First-principles data

We ran r2SCAN meta-GGA on KH₄C₂PO₆ (#4) and found that its elastic constant (C46) is -2.0 GPa. When KS₂Sb (#15) is calculated with r2SCAN+rVV10, the elastic constant (C44) is 2.2 GPa, the elastic constant (C55) is 17.4 GPa, the elastic constant (C66) is 15.3 GPa, the elastic constant (C15) is -2.6 GPa, the elastic constant (C25) is 0.7 GPa and the elastic constant (C35) is -5.2 GPa. When BiSnTi₆ (#200) is calculated with r2SCAN meta-GGA, the elastic constant (C11) is 205 GPa, the elastic constant (C12) is 59.4 GPa and the elastic constant (C44) is 48.0 GPa. We ran r2SCAN+rVV10 on AuNSr₃ (#221) and found that its elastic constant (C11) is 97.6 GPa, its elastic constant (C12) is 22.0 GPa and its elastic constant (C44) is 19.4 GPa. We ran r2SCAN meta-GGA on ScMn6Al6 (Imm2) and found that its elastic constant (C44) is 78.3 GPa, its elastic constant (C55) is 70.2 GPa and its elastic constant (C66) is 69.8 GPa. When Hf₄Mn₃Rh (#10) is calculated with r2SCAN meta-GGA, the elastic constant (C44) is 68.5 GPa, the elastic constant (C55) is 36.8 GPa, the elastic constant (C66) is 69.2 GPa, the elastic constant (C15) is 21.0 GPa, the elastic constant (C25) is -12.2 GPa and the elastic constant (C35) is 16.8 GPa. We ran r2SCAN meta-GGA on Al₃Co (#63) and found that its elastic constant (C44) is 90.8 GPa, its elastic constant (C55) is 110 GPa and its elastic constant (C66) is 98.8 GPa. When AuBiSn₂ (#63) is calculated with r2SCAN+rVV10, the elastic constant (C11) is 96.7 GPa, the elastic constant (C12) is 22.9 GPa, the elastic constant (C13) is 52.7 GPa, the elastic constant (C22) is 85.5 GPa, the elastic constant (C23) is 48.3 GPa and the elastic constant (C33) is 89.1 GPa.